First-principles data

Q: What does transition-state theory on rev-vdW-DF2//r2SCAN+rVV10 (no better than guessing on published processes) give for the initial uptake of bis(ethylbenzene)molybdenum with no inhibitor on amorphous WO3 with 4.1 OH per nm² (a model of tungsten's native oxide) versus amorphous SiO2 with 4.1 OH per nm² (precursor at 10 Pa) (remark: this method missed its lab check on sticking probabilities; first steps on ideal surfaces, not a film's selectivity; one patch of a glass that a learned potential made; the limits are for a further step that takes 1 s or no time; the slab has a lower form; this approach missed its lab check on selectivity; uptake on SiO2 is rough; uptake on oxidised W is rough)?
A: The lower limit of log10 of the uptake rate on oxidized W over that on SiO2 at 150 °C is 2.3, the lower limit of log10 of the uptake rate on oxidized W over that on SiO2 at 250 °C is 1.6, the lower limit of log10 of the uptake rate on oxidized W over that on SiO2 at 350 °C is 1.1, the upper bound on log10(rox-W/r_SiO2) at 150 °C is 8.9, the upper bound on log10(rox-W/r_SiO2) at 250 °C is 6.1 and the upper bound on log10(rox-W/r_SiO2) at 350 °C is 7.1.